r2SCAN+rVV10 predicts that orthorhombic antipolar Hf0.5Zr0.5O2 (space group No. 61, Pbca) containing gadolinium on 12.5% of its cation sites and charge-balancing oxygen vacancies on 3.12% of its O sites (on a (111) polar-phase template at +2% epitaxial strain, in its own energetically favored orientation, one Hf14Zr14Gd4O62 quasirandom configuration) (remark: not checked against measurements) has a pseudocubic short-axis length of 5.119 Å, a pseudocubic lattice parameter b_pc, with a_pc ≤ b_pc ≤ c_pc of 5.175 Å and a longest pseudocubic lattice parameter of 5.283 Å. transition-state theory with Eckart tunneling on ωB97M-V//ωB97X-D3(BJ) predicts that the gas-phase reaction Hf(CH3O)(MeCp)2(CH3) + Si(NH2)4 → Hf(CH3O)(MeCp)(CH3)(NH2) + Si(NH2)3(cyclo[C(CH3)CHCHCHCH]) (second reactant: a molecular model of an amino group; surface modeled: silicon nitride) (remark: not checked against measurements; another of the model's groups binds in the highest saddle, which may lie too low) has a log₁₀ of the second-order rate constant (cm³ molecule⁻¹ s⁻¹) in the infinite-pressure limit at 100 °C of -34.4, a log₁₀ of the second-order rate constant (cm³ molecule⁻¹ s⁻¹) in the infinite-pressure limit at 200 °C of -30.8, a log₁₀ of the second-order rate constant (cm³ molecule⁻¹ s⁻¹) in the infinite-pressure limit at 300 °C of -28.4 and a log₁₀ of the second-order rate constant (cm³ molecule⁻¹ s⁻¹) in the infinite-pressure limit at 400 °C of -26.7. LAK on r2SCAN geometries predicts that an O atom (bonded to 3 In and 1 Zn at 1.98 to 2.30 Å) in non-crystalline In–Ga–Zn oxide with [In]:[Ga]:[Zn] = 3:2:1 (defect-free, melt-quenched sample 8) (remark: such values missed their lab check; a learned potential made the glass) has a nuclear quadrupole coupling constant C_Q of ¹⁷O of -0.97 MHz. PBEsol on r2SCAN+rVV10 geometries predicts that (Ga, Sb) co-doped anatase TiO2 (1 Ga_Ti + 1 Sb_Ti in 16 f.u.) (most stable configuration found, fully relaxed, Pm symmetry, ideal anatase axes, a ≤ b) (remark: this method missed its lab check) has a high-frequency dielectric constant along a of 6.41, a high-frequency relative permittivity ε_∞ in the b direction of 6.36 and a high-frequency dielectric constant along c of 5.96. r2SCAN ΔSCF on r2SCAN+rVV10 geometries gives a Ta atom (in C10H29N5Ta; bonded to 5 N, and to N of the surface) of reacted Ta(NMe2)5 (split into C8H23N4Ta (on N and Si), H (on N) and C2H6N (on Si)) on bare β-Si3N4(0001) (coverage 0.67 per nm²) (remark: its lab check passed, but had no case like this; the surface is metastable, as it has a lower form; its calibration, in a metal, may not carry over; other products may be lower; less sure for a transition metal in a compound) a binding energy E_b of the tantalum 4f7/2 level with respect to the vacuum level of the surface without adsorbates (calibrated to one measured line) of 31.34 eV. DFT (r2SCAN) gives a free-standing (112) nanofilm (thickness 0.68 nm) of NbAs (I41md, #109) (asymmetric slab of 6 atomic layers, ordered H adlayer (3.2 atoms/nm²) on the Nb-terminated top surface) (remark: this method missed its lab check on elements' work functions; magnetic here, unlike the bulk, perhaps spuriously; counted from a Fermi level inside its gap) an average work function of the top and bottom surfaces of 4.30 eV. r2SCAN ΔSCF on HSE06 geometries gives an added Cl atom (bonded to 1 Zr at 2.42 Å and 2 Hf at 2.52 to 2.82 Å; 0.6 Å into the orthorhombic Hf0.5Zr0.5O2 from the interface) at an O vacancy with added Cl (charge 0; spin moment 1 μB; 0.6 Å into the orthorhombic Hf0.5Zr0.5O2 from the interface) in a stack of layer of (100)-oriented o-Hf0.5Zr0.5O2 with an amorphous SiO2 underlayer (remark: atoms' shifts narrowly missed their lab check; one small model of the interface; the alloy is an ordered stand-in; the mean of any spin-split line) a core-level Cl 2p3/2 binding energy (from the valence band maximum of orthorhombic Hf0.5Zr0.5O2, calibrated to one measured line) of 196.89 eV. ωB97M-V/SMD//B3LYP-D4 gives the aqueous cleavage of the Ti-N bond of Ti(OOH)(OH)2-NHTi(OH)3 (a cluster model of titanium nitride in peroxide) by HCl (3 additional explicit water molecules, 1 M preassociated etchant, incoming ligand binds to the metal first) (remark: this method missed its lab check; the change with temperature is unreliable; rough, as its top isn't a saddle; the metal has fewer neighbors than in many solids, so may react far more easily than its film; the metal may hold too few waters; ωB97M-V's barriers on metals are below measured ones; forms with a further bridge, which can be much lower, were left out) a Gibbs free energy barrier at 80 °C (largest rise from the reactants or any preceding minimum) of 60.4 kJ mol⁻¹ and a decadic logarithm of the Eyring–Polanyi rate per bond in s⁻¹ at 80 °C with the pre-formed etchant complex at 1 mol dm⁻³ of 3.9. LC-ωPBE-D3(BJ)/SMD//B3LYP-D4 with no outer waters gives the solution-phase step [Hf(HPO4)(H2O)6]²⁺ + H3PO4 → [Hf(H2PO4)2(H2O)6]²⁺ (solvent: water) (ligand, in any protonation state: phosphate) (remark: not checked against measurements, and ωB97M-V/SMD's mean absolute error on binding constants is 9.3 log units) a common logarithm of the reaction equilibrium constant at 25 °C of 7.3. HSE06 on r2SCAN+rVV10 geometries predicts that scandium-doped HfO2 in the polar Pca2_1 phase, Sc on 12.5% of cation sites with compensating V_O on 3.12% of O sites (film orientation (001), 0% biaxial strain, single quasi-random Hf28Sc4O62 supercell, lowest unconstrained path located for switching 32 formula units) (remark: not checked against measurements; the path passes a structure below both polar states) has a polarisation switching barrier of 18.8 meV per formula unit. CCSD(T)//ωB97X-D3(BJ) gives the gas-phase dissociative electron attachment e⁻ + Ta(vinyl)F4 → TaF4 + C2H3⁻ (remark: not checked against measurements) a thermochemical threshold at 0 K of 2.72 eV. r2SCAN+rVV10 predicts that monoclinic (P21/c) Hf0.5Zr0.5O2 with Y on 9.38% of the cation sites and V on 9.38% of the cation sites (stress-free, one quasi-random Hf13Zr13Y3V3O64 cell) has an orientationally averaged static dielectric constant, clamped cell of 22.1, a smallest principal static relative permittivity, strain-clamped of 17.3, an ε_2^S (static, ε_1^S ≤ ε_2^S ≤ ε_3^S, principal values) of 23.5 and a highest principal static k value at fixed strain of 25.4. rev-vdW-DF2 on r2SCAN+rVV10 geometries gives one H2 molecule in GeSe glass (at one cell's bottleneck, in a ring of 11 Ge and 5 Se atoms, centred 2.08 Å from the nearest atom of the undisturbed glass, closest contact H to Se 2.41 Å) (remark: not checked against measurements; a learned potential made the glass) an energy barrier for permeation from the gas phase to the highest saddle point on the most favourable path through the glass of 0.76 eV and a bottleneck energy of the easiest diffusion path through the glass, relative to the most stable site of 0.77 eV. r2SCAN+rVV10 on rescaled rev-vdW-DF2 geometries predicts that subsurface interstitial H under the W(110) surface (the most weakly bound atom of an adsorbed layer of 10.5 H atoms/nm² (6 per cell), with the others left on the surface, most stable site 2.15 to 4.3 Å deep) (remark: the same calculation in rev-vdW-DF2 missed its lab check on pure metals) has an energy relative to the H adatom of 1.65 eV. DFT (r2SCAN) gives the Ti-F pair (Ti on Mo's site and F off-centre on a vacant Mo site) in Mo (Im-3m) (108-site supercell, 3.38 Å apart, on lattice sites 2.73 Å apart, sharing no host neighbours, F beside 5 Mo) (remark: this method missed its lab check on indium's pairs in Cu and Ag; may include binding to the vacancy beside F) an E_b (positive if bound) of -0.181 eV. ωB97M-V//r2SCAN+rVV10 gives the reaction PH3(g) → PH2* + H* (dissociative adsorption; PH2 goes to the In atom and H to the As atom) at two bonded surface atoms (bare In and bare As) on unpassivated clean InAs(110) surface (A = 1.57 nm² per surface cell) (remark: r2SCAN+rVV10 missed its lab check on barriers) an E_a from the adsorbed state of 1.69 eV, an apparent barrier referenced to separated reactants of 1.00 eV and a reverse barrier height E_b,rev of 1.49 eV. optB88-vdW//rev-vdW-DF2 gives the reaction Al(acac)(CH3)2* → Al(acac)(CH3)* + CH3* on Al-terminated Ni2Al3(10-11) (acac: acetylacetonate) (remark: the same calculation in rev-vdW-DF2 missed its lab check) a forward activation barrier from the adsorbed reactant of 0.44 eV and a TS energy vs. gas-phase reactant of -2.43 eV. RPBE ΔSCF on r2SCAN+rVV10 geometries predicts that an F atom (bonded to C) of intact adsorbed CF on Ru(0001) surface with a 1/4 ML p(2×2) oxygen adlayer in hcp hollow sites (adsorbate coverage of 0.99 per nm²) (remark: not checked against measurements; at best metastable, as a reacted form is lower) has a F 1s binding energy shift relative to F bonded to H in gas-phase HF (work function of the adsorbate-free surface added) of -3.54 eV. DFT (r2SCAN) gives vacant O site near the boundary between Al2O3 and GaN(0001) (2.7 Å into the amorphous Al2O3 from interface 1, the Ga face, (0001), of GaN against Al2O3, total charge +2, reaction: H in the O vacancy + H on a nearby anion → the vacancy + H2) (remark: one path at one site in one model; only H's modes are counted, with one too many at the saddle; not checked against measurements) a zero-point energy correction to the forward activation energy, with hydrogen of -0.106 eV, a ZPE(TS) − ZPE(initial state), D isotope of -0.075 eV, a ZPE correction to the reverse activation energy (H) of -0.060 eV, a zero-point vibrational energy correction to the reverse activation barrier, deuterium isotope of -0.042 eV, a change in reaction energy due to zero-point energy, for hydrogen of -0.046 eV and a difference in zero-point energy between products and reactants, with deuterium of -0.032 eV. r2SCAN+rVV10//rev-vdW-DF2 predicts that the splitting of an acac ligand from adsorbed Rh(acac)3, giving adsorbed Rh(acac)2 and co-adsorbed acac, on the rhodium (111) surface precovered with 0.6 acac per square nanometre (1.57 nm² cell, acac: acetylacetonate) (remark: the same calculation in rev-vdW-DF2 missed its lab check on clean surfaces' barriers; an earlier saddle may be higher; the slab's lower magnetic state isn't used) has a forward activation barrier from the adsorbed reactant of 1.69 eV. r2SCAN on r2SCAN+rVV10 geometries predicts that reacted CF (split into C (on Si and Ti) and F (on Ti)) on bare C54-TiSi2(001) (coverage 0.64 per nm²) (remark: the thin slab distorts; the surface is metastable, as it has a lower form; other products may be lower) has a WF after adsorption of 4.14 eV. RPBE//r2SCAN+rVV10 predicts that the reaction SiH3CH3(g) → SiH3* + CH3* (dissociative adsorption) at the two atoms of one dimer (bare Ge and bare Ge) on Cl/Ge(001)-(2×1), Cl-covered everywhere but the reaction site (A = 2.56 nm² per surface cell) (remark: not checked against measurements) has an adsorption energy prior to reaction, negative for binding of 0.02 eV and an energy of the product relative to the separated reactants of -0.76 eV. PBEsol ΔSCF on r2SCAN+rVV10 geometries gives a surface Al atom (bonded to 3 N, and to Cl of the adsorbate; 1.7 Å below the adsorbate-free surface's top heavy atom; one of 2 alike) beside intact adsorbed ZrCl4 on F/AlN(0001) at θ = 0.75 F per surface Al (adsorbate coverage of 1.00 per nm²) (remark: its lab check passed, but had no case like this; the slab has an unscreened polarization field; the slab's own field lowers the top's lines by roughly 0.55 eV against the substrate's; its calibration, in a metal, may not carry over; a bond of the surface opens) a binding energy E_b of the aluminum 2p3/2 level with respect to the vacuum level of the surface without adsorbates (calibrated to one measured line) of 80.14 eV. G0W0@ωB97X-D3(BJ)//ωB97X-D3(BJ) gives gaseous SnH3(SiMe3) (name: trihydrido(trimethylsilyl)tin) an E_B of occupied level 1 (numbered from the HOMO, degenerate levels grouped) of 9.4 eV.